Computed values

r2SCAN ΔSCF on r2SCAN+rVV10 geometries gives a surface O atom (bonded to 2 Si, and to Zr of the adsorbate; 1.2 Å below the adsorbate-free surface's top heavy atom; one of 2 alike) beside intact adsorbed Zr(NMe2)4 on amorphous SiO2 with 4.1 OH per nm² (coverage 0.69 per nm²) (remark: its lab check passed, but had no case like this; one small patch, and a learned potential made the glass; the surface is metastable, as it has a lower form; at best metastable, as a reacted form is lower) an O 1s core-level binding energy (CLBE, from the surface's pre-adsorption vacuum level, aligned to one measured peak) of 537.52 eV, a XPS chemical shift of O 1s from the substrate component of -0.68 eV, an initial-state contribution to the O 1s core-level shift relative to the substrate peak of -0.35 eV and an O 1s final-state shift vs. the substrate line of -0.33 eV.

RPBE + Boltzmann transport predicts that ScRu3C (Pm-3m) (remark: the same calculation in r2SCAN missed its lab check) has an electron mean free path at 295 K, ρλ/ρph of 6.51 nm and an electronic mean free path at 295 K, weighted by contribution to the current of 8.33 nm.

harmonic transition-state theory on optB88-vdW//rev-vdW-DF2 gives HBr* → Br* + H* on N-precovered Mo(110) (8.0 N/nm²) (simulation cell of 1.12 nm² in the surface plane) (remark: the same calculation in rev-vdW-DF2 missed its lab check on clean surfaces' barriers; the layer rearranges into a higher form than its reference, and a lower one may exist; the barrier may be far too high, as the top wasn't joined to the reactant; no saddle, as the path falls straight to the products) a lg(k_fwd/s⁻¹) at 200 °C of 7.7, a lg(k_fwd/s⁻¹) at 300 °C of 8.7, a lg(k_fwd/s⁻¹) at 400 °C of 9.4 and a log10 of the reverse rate constant in s⁻¹ at 300 °C, per site at unit coverages of 0.1.

optB88-vdW//r2SCAN+rVV10 gives the reaction [C4H10O3P]* + MoO2Cl2 → Cl* + [C4H10O3P]MoO2Cl* at a full inhibitor layer of butylphosphonic acid (bound by BuPO3H2 → PC4H10O3* + ½ H2; 5.4 per nm²), less one molecule per cell, on bare Cu(111) surface (lateral cell area: 1.48 nm²) (remark: not checked against measurements; the reference layer relaxed to a lower form) a ΔE_rxn (separated reactants → adsorbed products) of -0.90 eV.